Computed values

With DFT-r2SCAN, we obtain for tetragonal Y4CSe3 (space group I4/mmm, #139) a shear elastic modulus of 55.8 GPa, a Young's modulus of 138 GPa, a ν of 0.23, a ρ of 5.60 g/cc, a bulk modulus B of 85.4 GPa and an elastic anisotropy (universal index) of 0.69.
Calculations on monoclinic HfTaPt4 (space group C2/m, #12) with DFT-r2SCAN yield a shear elastic modulus of 83.0 GPa, a Young's modulus of 223 GPa, a ν of 0.34, a ρ of 18.9 g/cc, a bulk modulus B of 235 GPa and an elastic anisotropy (universal index) of 1.2.
Calculations on tetragonal TmCu2Si2 (space group I4/mmm, #139) with DFT-r2SCAN yield a shear elastic modulus of 80.1 GPa, a Young's modulus of 199 GPa, a ν of 0.24, a ρ of 7.70 g/cc, a bulk modulus B of 129 GPa and an elastic anisotropy (universal index) of 0.15.
With DFT-r2SCAN, we obtain for tetragonal zinc thiogallate (ZnGa2S4) (space group I-42m, #121) a shear elastic modulus of 32.1 GPa, a Young's modulus of 80.1 GPa, a ν of 0.25, a ρ of 3.80 g/cc, a bulk modulus B of 52.9 GPa and an elastic anisotropy (universal index) of 1.2. Experimentally, ZnGa2S4 (thiogallate, I-4) has a density of 3.8 g/cm³.
With DFT-r2SCAN, we obtain for hexagonal Zr6GaTe2 (space group P-62m, #189) a shear elastic modulus of 48.2 GPa, a Young's modulus of 127 GPa, a ν of 0.32, a ρ of 7.35 g/cc, a bulk modulus B of 117 GPa and an elastic anisotropy (universal index) of 0.28.
Calculations on cubic TiFeIrGa (space group F-43m, #216) with DFT-r2SCAN yield a shear elastic modulus of 120 GPa, a Young's modulus of 301 GPa, a ν of 0.25, a ρ of 11.4 g/cc, a bulk modulus B of 201 GPa and an elastic anisotropy (universal index) of 0.10.
Calculations on Sb3O4Cl (space group P2/c) with DFT-r2SCAN yield a shear elastic modulus of 17.6 GPa, a Young's modulus of 45.8 GPa, a ν of 0.30, a ρ of 5.26 g/cc, a bulk modulus B of 37.6 GPa and an elastic anisotropy (universal index) of 1.3.
Calculations on monoclinic Ba3Ga10GeO20 (space group C2/m, #12) with DFT-r2SCAN yield a shear elastic modulus of 54.5 GPa, a Young's modulus of 142 GPa, a ν of 0.31, a ρ of 5.51 g/cc, a bulk modulus B of 121 GPa and an elastic anisotropy (universal index) of 0.29.
With DFT-r2SCAN, we obtain for orthorhombic CaCuO(AsO4) (space group P2_12_12_1, #19) a shear elastic modulus of 40.1 GPa, a Young's modulus of 99.1 GPa, a ν of 0.24, a ρ of 4.28 g/cc, a bulk modulus B of 56.8 GPa and an elastic anisotropy (universal index) of 0.77.
With DFT-r2SCAN, we obtain for monoclinic Ag2HgGeSeS3 (space group Cm, #8) a shear elastic modulus of 15.4 GPa, a Young's modulus of 42.0 GPa, a ν of 0.37, a ρ of 5.77 g/cc, a bulk modulus B of 52.2 GPa and an elastic anisotropy (universal index) of 0.84.
Calculations on monoclinic Pd6Si5 (space group P2_1/m, #11) with DFT-r2SCAN yield a shear elastic modulus of 57.3 GPa, a Young's modulus of 154 GPa, a ν of 0.34, a ρ of 7.86 g/cc, a bulk modulus B of 154 GPa and an elastic anisotropy (universal index) of 1.8.
With DFT-r2SCAN, we obtain for orthorhombic Ir2AgZn3 (space group Cmmm, #65) a shear elastic modulus of 71.6 GPa, a Young's modulus of 190 GPa, a ν of 0.33, a ρ of 13.6 g/cc, a bulk modulus B of 183 GPa and an elastic anisotropy (universal index) of 1.1.
Calculations on orthorhombic LaPdIn4 (space group Cmcm, #63) with DFT-r2SCAN yield a shear elastic modulus of 32.2 GPa, a Young's modulus of 83.9 GPa, a ν of 0.30, a ρ of 8.08 g/cc, a bulk modulus B of 70.9 GPa and an elastic anisotropy (universal index) of 0.50.
With DFT-r2SCAN, we obtain for LaF3 (space group P-3c1) a shear elastic modulus of 44.2 GPa, a Young's modulus of 117 GPa, a ν of 0.33, a ρ of 5.94 g/cc, a bulk modulus B of 113 GPa and an elastic anisotropy (universal index) of 0.56. In experiments on it, the shear modulus is 46 GPa, the Young's modulus is 120 GPa, the Poisson's ratio is 0.32, the density is 5.9 g/cm³ (hexagonal, 298 K) and the bulk modulus is 100 GPa.
Calculations on rhombohedral Y3RhO6 (space group R-3, #148) with DFT-r2SCAN yield a shear elastic modulus of 52.6 GPa, a Young's modulus of 142 GPa, a ν of 0.35, a ρ of 5.66 g/cc, a bulk modulus B of 145 GPa and an elastic anisotropy (universal index) of 1.2.
Calculations on orthorhombic ZrIrPdCu (space group Pmmm, #47) with DFT-r2SCAN yield a shear elastic modulus of 86.5 GPa, a Young's modulus of 227 GPa, a ν of 0.31, a ρ of 12.4 g/cc, a bulk modulus B of 199 GPa and an elastic anisotropy (universal index) of 0.48.